Simulation summary

According to r2SCAN, the (11-20) surface of Al2NP (R3m) (10.3 Å film) (remark: doubtful: it includes the strain energy of another functional's geometry) has a specific surface energy of 0.42 J/m². At the PBE level, a (010) slab of monoclinic ZnMg2Si3N6 (Cm, #8) (4.6 Å thick) shows a theoretical bandgap of 1.13 eV. At the r²SCAN+rVV10 level, the point defect Bi_Hg (site 1 of 2) in orthorhombic Hg4CdTe5 (F222, #22) (1 of 12 replaced) (remark: doubtful: it includes the strain energy of another functional's geometry) shows a substitution energy of 1.30 eV. According to PBE, the neutral point defect V_S in tetragonal Co3S4 (I41/amd, #141) (supercell of 28 atoms) has a density of states N(E) averaged over approximately EF ± 0.4 eV of 0.709 states/eV per atom, a spin polarization near the Fermi level of -4.38 %, a net μ_spin per cell of 2.012 μ_B and a maximum local spin moment of 1.499 μ_B. According to revPBE+D3, the (100) surface of HgCd2SeTe2 (I-4m2) (4.6 Å film) has a theoretical lowest direct bandgap of 1.562 eV. At the PBE+D3(BJ) level, the neutral point defect Pt_S in trigonal Pt3SSe5 (P3m1, #156) (supercell of 36 atoms) shows a density of states N(E) averaged over approximately EF ± 0.4 eV of 0.231 states/eV per atom. At the PBEsol level, the point defect Co_Cu in cubic CuSe2 (Pa-3, #205) (1 of 8 replaced) shows a density of states N(E) averaged over approximately EF ± 0.4 eV of 0.532 states/eV per atom. According to PBE, a (010) slab of monoclinic ZrO2 (7.8 Å thick) has a VBM depth below vacuum of 3.35 eV. At the SCAN level, Ru4Ge3Si (R3) shows a theoretical largest energy gap near the Fermi level of 0.226 eV and a theoretical energy gap between occupied and unoccupied states of 0.226 eV. At the PBE level, a (100) slab of tetragonal NiCoHfSi2 (I-4m2, #119) (5.5 Å thick) shows a density of states N(E) averaged over approximately EF ± 0.2 eV of 0.938 states/eV per atom, a spin polarization near the Fermi level of -6.67 % and a maximum local spin moment of 0.207 μ_B. According to LDA, Sb substituting for Ge in Pb2GeSn (R3m) (14.3% Sb) has a density of states N(E) averaged over approximately EF ± 0.4 eV of 0.237 states/eV per atom. According to rev-vdW-DF2, a free-standing 2D crystal of orthorhombic FeOCl (Pmmn, #59) (1 ML) has a cleaving energy of 0.23 J/m².